First-principles data

| Compound | Case | Theory | Remark | Result |
|---|---|---|---|---|
| polar orthorhombic (Pca21) ZrO2 with Ce on 6.25% of the cation sites | biaxially strained (+1%) (001) film, one Zr30Ce2O64 special quasi-random supercell, monodomain state, direction 1 the long axis and direction 3 the polar axis, with P measured from fluorite | r2SCAN+rVV10 | - | clamped-ion piezoelectric constant e33 0.64 C m⁻²; piezoelectric tensor component e33, internal-displacement contribution -2.71 C m⁻²; C33 (clamped-ion) 408 GPa |
| wurtzite GaN with 8.33% Zn and 8.33% Si on the cation sublattice | film orientation (0001), -2% biaxial strain, Ga40Zn4Si4N48 simulation cell, one quasi-random structure | r2SCAN | the same calculation in r2SCAN+rVV10 missed its lab check | high-frequency dielectric constant perpendicular to the c axis 5.21; high-frequency dielectric constant parallel to the c axis 5.55 |
| fluorite ceria | phosphorus incorporated on the cerium sublattice (P_Ce), μi = μi(pure element) for every species | rev-vdW-DF2 with HSE06 band edges | not checked against measurements | energy of defect formation with the Fermi level at the gap centre 5.38 eV; most stable charge state with the Fermi level at midgap 1 e |
| ZrO2, tetragonal, S.G. P42/nmc, N on 3.12% of anion sites, compensating O vacancies on 1.56% of O sites | variable-cell relaxation to zero stress, Zr32O61N2 supercell | PBEsol | the same calculation in r2SCAN+rVV10 missed its lab check | mean static dielectric constant at fixed strain 47.0; smallest principal static relative permittivity, strain-clamped 21.3; intermediate principal static dielectric constant at constant strain 58.5; ε_max^S (static, largest principal value) 61.2 |
| amorphous TiO2 with 4.1 OH per nm² | reaction Hf(MeCp)2Me2 → Hf(MeCp)2Me* + Me* (Hf(MeCp)2Me2 = dimethylbis(methylcyclopentadienyl)hafnium), 1.46 nm² cell | rev-vdW-DF2//r2SCAN+rVV10 | not checked against measurements; one patch of a glass that a learned potential made; the path runs on past a lower product | reaction energy to the adsorbed products, relative to the separated reactants -0.82 eV |
| CHCHCHCHCH* → CHCHCH* + C2H2* on Ni/Si-terminated NiSi(111) | - | harmonic transition-state theory on r2SCAN+rVV10//rev-vdW-DF2 | the same calculation in rev-vdW-DF2 missed its lab check on barriers | log10(kf/s⁻¹) at 200 °C 3.9; log10(kf/s⁻¹) at 300 °C 5.5; log10(kf/s⁻¹) at 400 °C 6.7; common logarithm of the rate constant of the back reaction in s⁻¹ per site, at 300 °C and unit coverages -1.7 |
| intermediate in the aqueous cleavage of the Si-H bond of Si(GeH3)(SiH3)2-H (a cluster model of SiGe) by OH⁻ | 3 further explicit waters, etchant at 1 mol/L, associative path; at this point: adduct | ωB97M-V/SMD//B3LYP-D4 | - | Wiberg bond order between the central Si and the leaving H 0.91; IAO charge on the central Si atom 0.51 e; partial charge on the leaving hydrogen from intrinsic atomic orbital analysis -0.14 e; Wiberg bond order (WBO) of the new silicon–oxygen bond 0.51 |
| OH-terminated amorphous SiO2 (4.1 OH nm⁻²) | reaction O-H* + HfI4 → O-HfI3* + HI at a full inhibitor layer of acetic acid (bound by AcOH + OH* → C2H3O2* + H2O; 3.4 per nm²), surface cell area 1.45 nm² | ωB97M-V//r2SCAN+rVV10 | not checked against measurements; a higher saddle may lie on the way; an unconfirmed saddle; one patch of a glass that a learned potential made; the slab has a lower form | ΔE‡ relative to the separated reactants -1.00 eV; ΔE‡ (from the adsorbed state) 0.71 eV; shift of the transition-state energy by the inhibitor, inhibited less uninhibited surface, each at its best site -0.18 eV |
| diamond cubic silicon | carbon-tin pair (C_Si–Sn_Si), 0 charge state, C_3v configuration | HSE06 at r2SCAN's lattice | - | average C–Si bond length (3 bonds of the defect C, 64-site supercell, single k-point) 1.985 Å |
| low-density amorphous structure of InGaZnO4 at 5.53 grams per cubic centimetre | In atom (with a share of the trapped electrons; neighbours O at 2.16, 2.16, 2.20 and 2.25 Å; nearest metal Ga at 2.65 Å; 1.69 Å from the defect) at an O vacancy (charge 0; the missing O was bonded to 3 In and 1 Ga; nearest metals In at 1.7 Å, Ga at 1.8 Å, In at 2.4 Å, In at 2.6 Å and Zn at 3.3 Å) | HSE06 on r2SCAN geometries | such values missed their lab check, which had only other elements; a learned potential made the glass | ¹¹⁵In quadrupole coupling C_Q (eQV_zz/h) 254 MHz; electric field gradient asymmetry parameter 0.43 |
| Zr + Cd system (two neutral atoms in free space) | lowest electronic state found, head-on collision, vs. center-of-mass energy | scalar-relativistic MP2 | not checked against measurements | closest-approach distance at 1 eV 2.328 Å; closest-approach distance at 3 eV 2.094 Å; closest-approach distance at 10 eV 1.785 Å; closest-approach distance at 30 eV 1.488 Å; closest-approach distance at 100 eV 1.179 Å; closest-approach distance at 300 eV 0.928 Å |
| otherwise clean GaN(10-10) | band of the N-H stretch of NH bonded to three Ga (one mode per cell) at the reacting site before the step H* + H* → H2(g) (at two bonded surface atoms (Ga-H and N-H)), 1.3 nm² surface cell | PBEsol | not checked against measurements | infrared intensity per cell for polarization perpendicular to the surface 3.8 km/mol |
| clean C54-TiSi2(001) | dicarbonyl(cyclopentadienyl)(ethyl)ruthenium adsorbed, surface cell area 1.57 nm² | RPBE//r2SCAN+rVV10 | not checked against measurements; includes a rearrangement of the surface; the adsorbed molecule has a nearly broken bond; the slab has a lower form | E_ads of the molecule (negative = bound) 0.10 eV |
| reaction of adsorbed NH with adsorbed O to form adsorbed OH and adsorbed N on rhodium (111) | - | non-spin-polarized r2SCAN+rVV10//rev-vdW-DF2 in VASP | the same calculation in rev-vdW-DF2 missed its lab check; these minima needn't be the lowest | ETS − E_min, with min the local minimum just before the transition state 1.459 eV; reverse reaction barrier, Eb,rev, from the minimum reached by downhill relaxation from the TS to the product side 1.027 eV |
| a free-standing (-111) film of 8 cation layers cut from monoclinic (P21/c) HfO2 | bare | LDA on r2SCAN+rVV10 geometries | not checked against measurements | surface formation energy (mean of both faces) 1.39 J m⁻²; energy difference E − Em (m: bulk monoclinic P21/c phase) 236.9 meV per cation; absolute difference in E_vac between the top and bottom surfaces 0.00 eV |
| near-interface Sn_In in an a-Al2O3/a-In3GaZn2O8 stack | z = 0.0 Å into amorphous Al2O3, with z = 0 at interface 1 | HISS | one site in one model; shallow levels aren't counted | q for E_VBM ≤ EF ≤ E_CBM in a-In3GaZn2O8 1 e |
| isolated Zr atom on a suspended pristine GaS monolayer | - | rev-vdW-DF2 on r2SCAN+rVV10 geometries | the same calculation in r2SCAN+rVV10 missed its lab check; the atom pulls one of the sheet's from its place | saddle-point energy for passing through, measured from the free-atom limit -2.72 eV |
| the gas-phase silylation SiH2Cl2 + Si2Cl6 → SiHCl2SiCl3 + SiHCl3 | - | ωB97X-D3(BJ) | - | activation entropy at 298 K and 1 bar relative to the separated reactants on the singlet surface -182.9 J/(mol K); ZPVE term in the enthalpy barrier for the singlet channel with respect to infinitely separated reactants 3.9 kJ mol⁻¹ |
| amorphous In-Ga-Zn oxide (In:Ga:Zn = 1:3:2) | O atom (bonded to 1 In and 2 Ga; 2.24 Å from the defect) at an O vacancy (charge +2; the missing O was bonded to 1 In and 3 Ga; nearest metals Ga at 2.2 Å, In at 2.3 Å, Ga at 2.5 Å, Ga at 2.6 Å and Ga at 3.0 Å) | LAK on r2SCAN geometries | such values missed their lab check; a learned potential made the glass | nuclear quadrupole coupling constant C_Q of ¹⁷O 5.53 MHz |
| gaseous InCl(NMe3)⁺ | doublet, cation of: chloro(trimethylamine)indium | ωB97X-D3(BJ) | - | In–Cl interatomic distance 2.300 Å; In–N interatomic distance 2.286 Å; Cl-In-N bond angle 104 ° |
| gas-phase dissociative ionization e⁻ + MoO2Cl2(py) → MoO2Cl2⁺ + pyridine + 2 e⁻ | py: pyridine | PBE0-D3(BJ)//ωB97X-D3(BJ) | not checked against measurements | Eth (thermochemical, 0 K) 12.26 eV |
| the gas-phase reaction GeH3Cl → GeH3 + Cl | - | CCSD(T)//PBE0-D3(BJ) | - | bond dissociation energy at 298 K (as an enthalpy) 395.7 kJ mol⁻¹ |
| Ru(CO)5 adsorbed on H-precovered Ru(0001) with 10.1 H atoms per nm² | supercell area of 1.59 nm² | rev-vdW-DF2 | a ligand is bound by another atom than usual; an adsorbed state may be short-lived; it may split as it lands; the search may have missed a lower arrangement of the layer | nearest-neighbor distance from adsorbate Ru to surface Ru 2.62 Å; shortest C-Ru distance (adsorbate C, surface Ru) 2.03 Å; shortest O-Ru distance (adsorbate O, surface Ru) 2.21 Å; Ru–O bond length in the adsorbate 2.32 Å; d_max(C-O) within the adsorbate 1.25 Å; d_max(Ru-C) within the adsorbate 2.30 Å |
| gas-phase reaction Al(N(CH3)2)3 → Al(N(CH3)2) + CH3N(CH3)N(CH3)CH3 | - | optB88-vdW//PBE0-D3(BJ) | not checked against measurements | ΔrH(298 K) 337.6 kJ mol⁻¹ |